Computed values

SiN2 in Pa-3, +1.5% uniaxial strain along [110] by DFT-r2SCAN => static ε_r 10.9
Li2MgZnN2 in R3m, +1.5% shear strain between [11-20] and [1-100] by DFT-r2SCAN => static ε_r 12.0
PbF4 in I41/amd, no. 141 by DFT-r2SCAN => static ε_r 9.1
BaBr3 in P-1 by DFT-r2SCAN => static ε_r 9.0
PbMg4Se5 in Imm2, on the lattice of PbCd4Se5 by DFT-PBEsol => static ε_r 9.1
Zn2Mg2SeTe3 in R3m, no. 160, constrained to the Cd2Mg2SeTe3 lattice by DFT-r2SCAN => static ε_r 10.2
GaAl4P5 in I-4, +1% biaxial strain in the (110) plane by DFT-r2SCAN => static ε_r 10.0
FrAu2CuSe2 in C2/m, no. 12, uniaxial ε_[010] = +2%, ε_⊥ = 0 by DFT-PBEsol => static ε_r 8.9
La4S2TeSeH4 in C2/m, no. 12 by DFT-PBEsol => static ε_r 15.1
TeSeO6 in R-3, no. 148 by DFT-PBEsol (remark: doubtful) => static ε_r 19.7
MgNbOsGa in F-43m, no. 216 by DFT-PBEsol (remark: doubtful) => static ε_r 50.9
KLaS2 in R-3m, no. 166, -3% uniaxial deformation along [1-100] by DFT-PBEsol => static ε_r 12.5
PbCd4Te2Se3 in Cm, no. 8 by DFT-PBEsol => static ε_r 12.6
BaAlGaSe4 in Ama2, no. 40 by DFT-r2SCAN => static ε_r 8.6
K2O in Pnma, no. 62 by DFT-r2SCAN => static ε_r 11.0; vs experiment: K2O (Fm-3m): static permittivity 16 (at 450 MHz)
CsSbCl6 in R-3, no. 148, +1.2% equibiaxial strain in (0001) by r2SCAN+D3(BJ)-ATM => static ε_r 5.5
RbTaF6 in Fm-3m, no. 225, uniaxial ε_[111] = +3%, ε_⊥ = 0 by DFT-PBEsol => static ε_r 3.8
B3 BeSe, under an applied pressure of 20 GPa by DFT-PBEsol => static ε_r 7.3
Ba2LaTaO6 in C2/m, no. 12, -1% equibiaxial strain in (001) by r2SCAN+D3(BJ) => static ε_r 33.2; vs experiment: unstrained Ba2LaTaO6 (phase not stated): static permittivity 37.1 (ceramic, microwave frequency)
CsRbAuSb in P21/m, no. 11, constrained to the CsRbAgSb lattice by DFT-PBEsol (remark: doubtful) => static ε_r 13.5
CaPb4Se5 in I4/m, no. 87 by DFT-r2SCAN => static ε_r 96.2
scheelite LuNbO4 in I41/a by DFT-PBEsol => static ε_r 23.1; vs experiment: LuNbO4 (C2/c): static permittivity 17.4 (ceramic, microwave frequency (GHz))
Na2InLaIBr5 in P1, no. 1 by DFT-r2SCAN => static ε_r 9.9
BeNaAgSiSe4 in I-4, -0.8% uniaxial strain along [110] by DFT-r2SCAN => static ε_r 8.8
AgSbF6 in R-3, at 3 GPa by DFT-PBEsol => static ε_r 5.4
ZrGeO4 in Cmmm, -1.5% biaxial strain in the (001) plane by GAM => static ε_r 33.0
LiAgGa2Se3Te in P1, no. 1 by DFT-r2SCAN => static ε_r 9.6
CsIrSe2 in P-3m1 by DFT-r2SCAN => static ε_r 11.5
CsNaMg2As2 in P4mm, no. 99 by DFT-PBEsol (remark: doubtful) => static ε_r 13.7
ordered SrBr0.25Cl1.75 in Pm, no. 6 by DFT-PBEsol => static ε_r 6.1
NaInS2 in C2 by DFT-PBEsol => static ε_r 12.9
ScGaAlN3 in P63mc, no. 186 by DFT-PBEsol => static ε_r 11.2